We ran r2SCAN+rVV10 on TlAcSe₂ in Fm3̄m and found that its heat of formation is -1.57 eV atom⁻¹.
When BaCdO₂ in Pnma is calculated with r2SCAN+rVV10, the heat of formation is -2.12 eV atom⁻¹.